Formula, Symmetry, Case, Functional, Remark, Result
"bare CoSi2(111), ending in a Si-Co-Si trilayer", -, "ordered monolayer of the thiol C6H6S (R-SH → RS* + ½ H2, R = phenyl), 3.28 molecules per nm², 2 per cell", rev-vdW-DF2, not checked against measurements, energy change per molecule on reaction of the gas with the uncoated surface (negative if energy is released) -1.61 eV; energy change per unit area on reaction of the gas with the uncoated surface (negative if energy is released) -5.3 eV/nm²; bare-surface work function Φ_0 5.32 eV
near-interface W vacancy in the amorphous HfO₂/monolayer WSe₂ stack, -, "3.2 Å into the monolayer WSe2 from interface 1, at a site bonded to 6 Se", HISS, one site in one model; a metastable level in HSE06; the carrier is trapped on other atoms nearby; not converged with the cell's size; the same calculation in HSE06 missed its lab check, "Fermi level at the -2/-3 charge-state crossover, relative to the monolayer WSe₂ VBM 1.17 eV"
the reaction Si(CH3)3(N(C(CH3)(NCH3))(CH3))* → Si(CH3)2(N(C(CH3)(NCH3))(CH3))* + CH3* on Ni(111), -, -, harmonic transition-state theory on optB88-vdW//rev-vdW-DF2, the same calculation in rev-vdW-DF2 missed its lab check on barriers, "log10 of the forward rate constant in s⁻¹ at 200 °C 3.0; log10 of the forward rate constant in s⁻¹ at 300 °C 4.6; log10 of the forward rate constant in s⁻¹ at 400 °C 5.8; 300 °C reverse rate constant per site at unit coverages, log10(k/s⁻¹) -2.5; log10 of the probability of reaction per surface impingement from the gas at 300 °C -3.6"
zinc-blende CdTe, F-43m, "Ge on Cd's site, in its lowest form at each charge", r2SCAN, not checked against measurements, "ε(2+/+) − E_v 0.23 eV; dε(+2/+1)/dP, referenced to the VBM -9 meV/GPa; pressure coefficient of the depth of the (+2/+1) charge transition level below the conduction band edge 89 meV/GPa"
ordered Hf₀.₅Zr₀.₅O₂, Pc, "C(O)–C(O) center, an ordered alloy, in its lowest form at each charge", HSE06, not checked against measurements, "ΔE^f (q = 0, hydrostatic, ΔV/V_0 = -1.5%) 150 meV; ΔE^f (q = 0, hydrostatic, ΔV/V_0 = +1.5%) -151 meV; formation enthalpy change of the defect in charge state 0 with -2% equibiaxial strain in the (001) plane 700 meV; formation enthalpy change of the defect in charge state 0 with +2% equibiaxial strain in the (001) plane -706 meV; strain-induced shift in formation energy for charge state q = 0, uniaxial stress along [100], ε = -1% 129 meV; strain-induced shift in formation energy for charge state q = 0, uniaxial stress along [100], ε = +1% -134 meV"
HfO2, Pca21, "Al on Hf's site next to F on O's site, charge +1, spin 1/2, on the O site with 3 Hf at a mean 2.10 Å, about C1 symmetry", DD-PBE0 on HSE06 geometries, "a lower, rearranged state exists; the electron may be partly the host's own", total aluminum spin population -0.01 electrons; total fluorine spin population 0.00 electrons; total hafnium spin population -0.01 electrons; total oxygen spin population 1.03 electrons
ferroelectric lithium niobate, R3c, Pt(Li) center, G0W0 from r²SCAN + r²SCAN relaxation energies, "spin-orbit coupling matters here, and is left out; less sure for a partly filled d or f shell; an unsure finite-size correction; the host's gap is unsure; not converged with the cell's size; not checked against measurements", ε(4+/3+) − E_v 0.77 eV
interstitial O near the interface of amorphous SiO2 on amorphous InGaZnO4, -, "4.7 Å into the amorphous InGaZnO4 from interface 1, bonded to 1 In + 1 O + 1 Zn at charge +2, bonded to 1 Ga + 1 In + 1 Zn at charge -2", HSE06, one site in one model; the glass itself may hold the carrier; not converged with the cell's size; this method missed its lab check, "ε(0/-2) − E_VBM, a-InGaZnO₄ 1.94 eV; E_CBM(a-InGaZnO₄) − ε(0/-2) 0.68 eV; ε(0/-2) − E_VBM, a-SiO₂ 2.30 eV; E_CBM(a-SiO₂) − ε(0/-2) 5.17 eV"
bare GaAs (001) slab with a c(4×4)β surface reconstruction, -, "neutral S atom on As's site, 1.28 nm² cell", HSE06-D3(BJ)//r²SCAN+rVV10, r2SCAN+rVV10 missed its lab check; may include the trapping of the dopant's carrier, "segregation energy to the first (surface) atomic layer, referenced to the eighth layer (negative if favorable) 0.04 eV; segregation energy from the eighth atomic layer to the fourth atomic layer (negative if favourable) -0.62 eV; E_seg(8→6) (negative = favourable) -0.15 eV"
3C-silicon carbide, F4̄3m, "Al(Si)–P(Si) center, 3C polytype, charge 0, Cs symmetry, atom: the defect's P, with 4 C as neighbours", HSE06 at r²SCAN's lattice, -, Einstein frequency along the stiffest axis (all other atoms fixed) 545 cm⁻¹
interstitial C near the interface of Al2O3 on 4H-SiC(0001), -, "1.7 Å into the 4H-SiC from interface 2, the C face, (000-1), of 4H-SiC against Al2O3, bonded to 2 C at charge +2, bonded to 2 C + 1 Si at charge -2", HSE06, one site in one model; includes a wider rearrangement of the stack; the defect moves or rebonds away from this site; not converged with the cell's size; this method missed its lab check, vertical transition level for charge -1 to -2 above the VBM of 4H-SiC 3.34 eV; Franck-Condon relaxation energy in charge state -2 after the vertical transition from -1 0.67 eV; vertical transition level for charge -2 to -1 above the VBM of 4H-SiC 1.48 eV; Franck-Condon relaxation energy in charge state -1 after the vertical transition from -2 1.19 eV; ΔQ between the relaxed geometries of charge states -1 and -2 2.4 amu^½ Å
interstitial O near the Si₂N₂O/Si(001) interface, -, "4.4 Å into the amorphous Si2N2O from interface 1, bonded to 2 Si at charge 0, bonded to 3 Si at charge -2", r2SCAN, one site in one model; one charge is only metastable; includes a wider rearrangement of the stack; not converged with the cell's size; the same calculation in HSE06 missed its lab check, "trap energy E_T − E_V for the 0/-2 transition, referenced to the Si valence band 1.21 eV"